Formula & Case & Functional & Remark & Result \\
\hline
amorphous SiO2 with a surface OH concentration of 4.1 × 10¹⁴ cm⁻² & etch step (*O)3SiF + HCOOH(g) → (*O)2SiF(OCHO) + *OH (HCOOH breaking the Si-O back bond), at the Si that starts bonded to F at 1.59, O at 1.60, O at 1.61 and O at 1.63 Å, whose 1.63 Å bond breaks, 1.45 nm² cell & rev-vdW-DF2//r2SCAN+rVV10 & r2SCAN+rVV10 missed its lab check on barriers; one patch of a glass that a learned potential made; one site of one small amorphous model; the reference surface relaxed to a lower form; the surface is metastable, as it has a lower form & E_act (adsorbed reactants → TS) 1.12 eV; ΔE‡ measured from the separated reactants 0.36 eV; ΔE‡_rev 1.18 eV \\
(2×1)-reconstructed Si(100) carrying one F on every dimer atom & etch step F2(g) → F (on a further Si) + F (on its neighbour Ge and a further Si), with the surface's Ge-Si parted (the first reaction of F2 near the Si-Ge back bond of (*Ge)2SiF2; once the site has reacted with 1 F2; Ge in place of two of the site's Si neighbours), 1.18 nm² cell & HSE06-D3(BJ)//r2SCAN+rVV10 & r2SCAN+rVV10 missed its lab check on barriers; another bond may react more easily; the saddle may be that of another motion & E(TS) − E(adsorbed state) 0.06 eV; energy of the TS referenced to the separated reactants 0.02 eV; backward reaction barrier 5.39 eV; overall barrier height, max(E_j − E_i) for state j after state i 0.06 eV \\